First-principles data

Within DFT (r2SCAN), a Zn atom (bonded to 4 O; 2.94 Å from the defect) at interstitial H (charge -1; as H on metal; nearest metals Zn at 1.8 Å, Zn at 1.9 Å, In at 2.1 Å, Zn at 2.9 Å and Zn at 3.0 Å) in amorphous In-Zn oxide (In:Zn = 1:3) (remark: such values missed their lab check; a learned potential made the glass; usually not the lowest form at this charge) is found to have a quadrupole coupling C_Q of ⁶⁷Zn of -19.9 MHz and a field-gradient asymmetry η of 0.71. Within HSE06 on r2SCAN geometries, an O atom (bonded to 2 Ga and 1 Zn; 2.75 Å from the defect) at an O vacancy holding one H (charge +1; as H on metal; the missing O was bonded to 3 Ga; nearest metals Ga at 1.9 Å, Ga at 2.4 Å, Ga at 2.6 Å, Ga at 3.0 Å and Zn at 3.3 Å) in amorphous Ga-Zn oxide (Ga:Zn = 2:1) (remark: such values missed their lab check; a learned potential made the glass; includes a lasting rearrangement of the glass) is found to have a quadrupole coupling C_Q of ¹⁷O of 4.61 MHz. Within DFT (LDA), rutile-phase TiO2 containing 1 Mg in place of Ti and 1 vacant O site per 8 formula units (most stable candidate in the search, (110) layer of P1 symmetry locked in plane to the MoO2 lattice) (remark: not checked against measurements; for one orientation of the dopants) is found to have a strain energy relative to the stress-free cell of 191.3 meV per formula unit, a mean in-plane stress (positive if tensile) of -5.5 GPa, a strain imposed on the film's plane through the basal lattice constant (positive if tensile) of 5.46 % and a strain imposed on the film's plane through lattice constant c (positive if tensile) of -6.57 %. The close-packed A-type step (square microfacet) on the N-terminated (111) surface of titanium nitride [Fm-3m] (stepped (335) surface, 9.5 Å terraces separated by unreconstructed monolayer-high steps, edge termination favored by PBEsol at the middle of the chemical potential range, least coordinated site N with 3 neighbors, 0.33 N atoms per period short of the bulk-plus-terrace count) was studied in LDA on rescaled PBEsol geometries (remark: such dipoles came out smaller than the few measured ones), where its step dipole moment per period (positive if it lowers the work function) equals 0.989 D.